Simulation summary

compound, space group, method, maximum TSM electromechanical coupling k² [%], "maximum clamped-film piezoelectric constant e31,f [C m⁻²]", maximum energy harvesting figure of merit [GPa]
SrAg2SiSeS3, P1, DFT (r2SCAN), 4.2, 0.40, 1.3
FeTiO3, P1, r2SCAN+U and HSE06, 0.7, 0.33, 0.7
YBiNi2O6, R3, r2SCAN+U and HSE06, 5.0, 0.78, 5.4
Al2Se2S, Imm2, r2SCAN+rVV10 and r2SCAN, 4.7, 0.24, 0.9
Cu2MgIn2S5, Cm, DFT (r2SCAN), 3.1, 0.33, 1.2
SnGeVO6, P42nm, r2SCAN+U and HSE06, 0.1, 0.22, 0.18
LiFeP2O7, P21, r2SCAN+U and HSE06, 1.6, 0.29, 1.3
BaGa2As2O7, R32, DFT (r2SCAN), 1.5, 0.34, 1.1
AuAsO4, I-4, DFT (r2SCAN), 2.5, 0.35, 2.2
Sr3Co2O5Cl2, Imm2, r2SCAN+U and HSE06, 3.2, 0.62, 2.6
CoCr2Se3S, Cm, r2SCAN and HSE06, 0.1, 0.12, 0.1
BaMgO2, P3121, DFT (r2SCAN), 8.9, 0.95, 8.6
PbReO4Cl, Pmn21, DFT (r2SCAN), 12.0, 0.62, 2.1
Y2MnSnO6, R3, r2SCAN+U and HSE06, 3.1, 0.36, 1.0
ScTaO4, Pnc2, DFT (r2SCAN), 20.7, 2.03, 17.0
Cu2CdGeTe2S2, C2, DFT (r2SCAN), 0.2, 0.12, 0.1
Mg2HgTe3, Cc, r2SCAN+rVV10 and r2SCAN, 1.0, 0.15, 0.2
SbO2F, Cc, DFT (r2SCAN), 3.7, 0.75, 4.6
SrZnOTe, P63mc, DFT (r2SCAN), 5.3, 0.36, 1.3
Bi2CuO4, I4cm, r2SCAN and HSE06, 9.1, 0.83, 5.2
ordered Cd0.25Zn0.75Se, P-4m2, r2SCAN+rVV10 and r2SCAN, 0.6, 0.14, 0.2
half-Heusler ThNiSn, -, DFT (r2SCAN), 4.2, 0.97, 3.4
BaAg2SiSe2S2, C2, r2SCAN+rVV10 and r2SCAN, 0.6, 0.22, 0.41
CrTiO3, P1, r2SCAN+U and HSE06, 3.2, 0.87, 6.2